DFT results

| compound | space group | case | method | result |
|---|---|---|---|---|
| VTiO₄ | #31 | +1.5% biaxial strain in the (001) plane, other dimensions held | PBEsol | mean distance to the closest neighbouring atom 1.904 Å; shortest Ti–X distance (X in the first shell) 1.921 Å; longest Ti bond length in the first coordination shell 2.088 Å |
| WNbS₂Se₂ | - | sheet, +1.5% biaxial strain in its plane | PBEsol | mean distance to the closest neighbouring atom 2.460 Å; thickness excluding van der Waals radii 3.203 Å; shortest S–X distance (X in the first shell) 2.403 Å; longest S bond length in the first coordination shell 2.474 Å |
| ordered Sn₀.₇₅Ge₀.₂₅ | #156 | on the lattice of Sn3Si | PBE | mean distance to the closest neighbouring atom 2.709 Å; mean Ge-site bond distance (CN = 4) 2.700 Å |
| HgGa | #198 | on the lattice of AgHg | PBE | mean distance to the closest neighbouring atom 2.899 Å; mean Ga-site bond distance (CN = 7) 2.956 Å |
| TaAlS₄ | #65 | +2% uniaxial strain along [100], other dimensions held | PBEsol | mean distance to the closest neighbouring atom 2.378 Å; shortest S–X distance (X in the first shell) 2.344 Å; longest S bond length in the first coordination shell 2.536 Å |
| Al₅Co₄NbTi₂ | #6 | -2.25% biaxial strain in the (100) plane, other dimensions held | PBEsol | mean distance to the closest neighbouring atom 2.499 Å; shortest Nb–X distance (X in the first shell) 2.564 Å; longest Nb bond length in the first coordination shell 2.703 Å |
| zirconium pentatelluride (ZrTe₅) | - | sheet, +2.4% biaxial strain in its plane | r2SCAN | mean distance to the closest neighbouring atom 2.899 Å; thickness excluding van der Waals radii 5.397 Å; shortest Zr–X distance (X in the first shell) 2.997 Å; longest Zr bond length in the first coordination shell 3.043 Å |
| Au3Cu3Sn2 | Amm2 | +1.12% shear strain between [001] and [100] | LDA | mean distance to the closest neighbouring atom 2.611 Å; shortest Au–X distance (X in the first shell) 2.632 Å; longest Au bond length in the first coordination shell 3.215 Å |
| SmB₅P | #99 | +3.6% uniaxial strain along [001], other dimensions held | PBE | mean distance to the closest neighbouring atom 1.878 Å; shortest P–X distance (X in the first shell) 1.910 Å; longest P bond length in the first coordination shell 2.066 Å |
| Cd₂Si₂Sb₃I₃ | #8 | on the lattice of Cd2Si2As3I3 | rev-vdW-DF2 | mean distance to the closest neighbouring atom 2.807 Å; mean radius of the first coordination shell around the antimony site 2.808 Å |
| ruthenium diselenide (RuSe₂) | #58 | on the lattice of FeSe2 | PBEsol | mean distance to the closest neighbouring atom 2.341 Å; mean Ru-site bond distance (CN = 6) 2.357 Å |
| Ga₂ScYN₄ | #8 | on the lattice of YScAl2N4 | r2SCAN | mean distance to the closest neighbouring atom 2.088 Å; mean radius of the first coordination shell around the gallium site 2.151 Å |
| ordered AlAs₀.₅Sb₀.₅ | #156 | -3% biaxial strain in the (0001) plane, other dimensions held | PBEsol | mean distance to the closest neighbouring atom 2.477 Å; shortest Sb–X distance (X in the first shell) 2.566 Å; longest Sb bond length in the first coordination shell 2.630 Å |
| BiZrBaNaO₆ | #216 | +2.4% biaxial strain in the (001) plane, other dimensions held | PBE | mean distance to the closest neighbouring atom 2.289 Å; shortest Ba–X distance (X in the first shell) 3.002 Å; longest Ba bond length in the first coordination shell 3.037 Å |
| W₃V₂TiN₆ | #44 | +3% uniaxial strain along [001], other dimensions held | r2SCAN | mean distance to the closest neighbouring atom 2.138 Å; shortest W–X distance (X in the first shell) 2.130 Å; longest W bond length in the first coordination shell 2.184 Å |
| SnPI | Cm | +2.25% shear strain between [010] and [001] | PBEsol | mean distance to the closest neighbouring atom 2.694 Å; shortest Sn–X distance (X in the first shell) 2.524 Å; longest Sn bond length in the first coordination shell 2.618 Å |
| LaTe | Fm-3m | on the lattice of LaSe | PBE | mean distance to the closest neighbouring atom 3.052 Å; mean Te-site bond distance (CN = 6) 3.052 Å |
| Bi₂Sb | #12 | +2% uniaxial strain along [001], other dimensions held | PBEsol | mean distance to the closest neighbouring atom 3.012 Å; shortest Sb–X distance (X in the first shell) 2.957 Å; longest Sb bond length in the first coordination shell 3.394 Å |
| Ni₃Pd₃PtFe | #115 | +1.5% shear strain between [001] and [100] | PBE | mean distance to the closest neighbouring atom 2.646 Å; shortest Pd–X distance (X in the first shell) 2.645 Å; longest Pd bond length in the first coordination shell 2.709 Å |
| WZ indium phosphide | - | +1.6% uniaxial strain along [1-100], other dimensions held | PBEsol | mean distance to the closest neighbouring atom 2.556 Å; shortest P–X distance (X in the first shell) 2.556 Å; longest P bond length in the first coordination shell 2.563 Å |
| Hf2Ti2Si3Ge | Pm | +1.8% shear strain between [001] and [010] | PBE | mean distance to the closest neighbouring atom 2.556 Å; shortest Ge–X distance (X in the first shell) 2.551 Å; longest Ge bond length in the first coordination shell 2.898 Å |
| ordered BaZr₀.₅Ti₀.₅O₃ | #123 | +1% uniaxial strain along [001], other dimensions held | PBEsol | mean distance to the closest neighbouring atom 2.183 Å; shortest O–X distance (X in the first shell) 1.958 Å; longest O bond length in the first coordination shell 2.153 Å |
| Au₂HgSiS₄ | - | sheet | PBE | mean distance to the closest neighbouring atom 2.255 Å; thickness excluding van der Waals radii 4.933 Å; cell length a 6.749 Å; unit cell dimension b 7.787 Å; mean Hg-site bond distance (CN = 6) 2.817 Å |
| AuNaTe | #194 | +1% uniaxial strain along [0001], other dimensions held | PBE | mean distance to the closest neighbouring atom 2.973 Å; shortest Au–X distance (X in the first shell) 2.714 Å; longest Au bond length in the first coordination shell 2.714 Å |
| IrCu | P-6m2 | on the lattice of CoCu | PBE | mean distance to the closest neighbouring atom 2.496 Å; mean Ir-site bond distance (CN = 12) 2.531 Å |
| SnHg₂Se₂Te | #139 | on the lattice of Pb2SnSe2Te | LDA | mean distance to the closest neighbouring atom 2.963 Å; mean Hg-site bond distance (CN = 6) 3.053 Å |
| Sc2PbSnO6 | R3 | +4.5% shear strain between [1-100] and [11-20] | PBEsol | mean distance to the closest neighbouring atom 2.091 Å; shortest Sc–X distance (X in the first shell) 2.024 Å; longest Sc bond length in the first coordination shell 2.264 Å |
| ordered Sc₀.₇₅Al₀.₂₅N | #123 | +2.4% uniaxial strain along [110], other dimensions held | PBEsol | mean distance to the closest neighbouring atom 2.117 Å; shortest Sc–X distance (X in the first shell) 2.106 Å; longest Sc bond length in the first coordination shell 2.287 Å |
| Ga₂NP | #156 | +2% biaxial strain in the (0001) plane, other dimensions held | PBE | mean distance to the closest neighbouring atom 2.111 Å; shortest Ga–X distance (X in the first shell) 1.987 Å; longest Ga bond length in the first coordination shell 2.400 Å |
| delafossite CoPdO₂ | #166 | +2.4% uniaxial strain along [11-20], other dimensions held | PBE | mean distance to the closest neighbouring atom 1.941 Å; shortest Pd–X distance (X in the first shell) 2.019 Å; longest Pd bond length in the first coordination shell 2.019 Å |
| Ga₂InSc₃N₆ | #156 | -3.6% biaxial strain in the (0001) plane, other dimensions held | r2SCAN | mean distance to the closest neighbouring atom 2.146 Å; shortest Sc–X distance (X in the first shell) 2.169 Å; longest Sc bond length in the first coordination shell 2.188 Å |
| SnHgCO | #160 | +3.6% shear strain between [1-100] and [0001] | PBE | mean distance to the closest neighbouring atom 2.107 Å; shortest Hg–X distance (X in the first shell) 2.182 Å |